- Zn4P6ON12 (I-43m, #217), N_O: DD-RSH-CAM (remark: further charges may be stable) acceptor ionization energy (0/−) 1.55 eV, (0/−) CTL below the CBM 4.14 eV
- LaYNBr3 (C2/m): r2SCAN+rVV10 monolayer thickness between outermost atomic centers 5.87 Å, basal spacing of the crystal 8.11 Å, min. interlayer contact length 3.64 Å
- zinc blende indium mononitride, P_N, equilibrated with the crystal's decomposition phases: r2SCAN with HSE06 band edges formation energy (charge +4, Fermi level at VBM) 3.03 eV, formation energy (charge +3, Fermi level at VBM) 2.54 eV, formation energy (charge +2, Fermi level at VBM) 2.59 eV, formation energy (charge +1, Fermi level at VBM) 2.10 eV, formation energy (charge 0, Fermi level at VBM) 2.06 eV
- barium tungsten oxide-II, Vac_O, 4e (0.22, 0.73, 0.55): r2SCAN with HSE06 band edges (remark: further charges may be stable) zero-phonon line energy E_ZPL for capture of a hole by the defect with charge +1 3.79 eV, lattice reorganization energy λ (h⁺ capture, initial q = +1) 0.82 eV, average phonon energy for hole capture in charge state +1 70 meV, classical activation barrier to radiationless hole capture at a centre of charge +1 2.68 eV, PL band maximum ħω_max for radiative capture of a VBM hole in charge state +1 2.97 eV, FWHM at 300 K of the luminescence from hole capture by a centre of charge +1 0.60 eV
- ternary skutterudite Rh2Ge3Se3, (01-12) slab, half a layer of Rh4Ge2Se2 termination above 2 Se, from the bulk band edges: HSE06 EA 3.72 eV
- CsNiF3 (R-3m), (10-11) surface, ending in Cs over F, from the bulk band edges: HSE06 ionization potential 7.03 eV
- Zn3BeS4 (I-42m, #121), F_S: r2SCAN with HSE06 band edges zero-phonon line energy E_ZPL for capture of a hole by the defect with charge -1 2.18 eV, lattice reorganization energy λ (h⁺ capture, initial q = -1) 1.01 eV, average phonon energy for hole capture in charge state -1 24 meV, lower bound on the Huang–Rhys factor S for hole capture in charge state -1 41.6, classical activation barrier to radiationless hole capture at a centre of charge -1 0.34 eV, PL band maximum ħω_max for radiative capture of a VBM hole in charge state -1 1.17 eV
- indium gallium zinc oxide (P2/m, #10), N_O-Sn_Ga associate, long-range-ordered alloy: PBE0 (remark: the host may rearrange around N_O–Sn_Ga(+3); the host may rearrange around N_O(+2)) pairing energy for (N_O-Sn_Ga)••• formed from N_O•• + Sn_Ga• (isolated defects minus complex) -0.76 eV
- LaMg3Zn2 (C2/m, #12), (010) slab, LaMg3Zn2 termination above LaMg3Zn2: r²SCAN workfunction 3.55 eV
- orthorhombic calcium silicon nitride, Vac_Si, Wyckoff 8c, x = 0.18, y = 0.23, z = 0.44, in the chemical potential limit that most favors the defect: r2SCAN with HSE06 band edges formation energy (charge +4, Fermi level at VBM) 0.60 eV, formation energy (charge +3, Fermi level at VBM) 2.07 eV, formation energy (charge +1, Fermi level at VBM) 6.25 eV, formation energy (charge 0, Fermi level at VBM) 7.50 eV, formation energy (charge -1, Fermi level at VBM) 9.43 eV, formation energy (charge -2, Fermi level at VBM) 10.99 eV
- In3CrF6 (R-3, #148), (11-20) slab, In termination above In, 4 F, In and F: r2SCAN+U directionally averaged tensile surface stress 0.1 N/m
- gadolinium orthotantalate (P2/c, #13), (010) slab, 2 O termination above Gd, from the bulk band edges: r²SCAN ionization potential 7.74 eV
- skutterudite rhodium triphosphide, (100) slab, P termination above Rh and, on the other side, P termination above P and Rh: r²SCAN mean specific surface energy 1.32 J/m^2, tensile surface stress averaged over both faces and all in-plane directions -0.9 N/m
- wurtz-stannite Li2CdSiS4, Li_Cd, at the chemical potential limit most favorable to the defect: r2SCAN with HSE06 band edges formation energy (charge +1, Fermi level at VBM) 0.84 eV, formation energy (charge 0, Fermi level at VBM) 0.93 eV, formation energy (charge -1, Fermi level at VBM) 1.82 eV
- CoSc7Br12 (R-3, #148): r2SCAN+rVV10 formation energy relative to the convex hull 0.0 meV per atom, atomisation energy per atom 4.30 eV atom⁻¹, theoretical density 4.23 g cm⁻³
- Mn3Ge5 (P-4n2, #118), (103) slab, Ge termination above Ge and Ge: r²SCAN workfunction 4.72 eV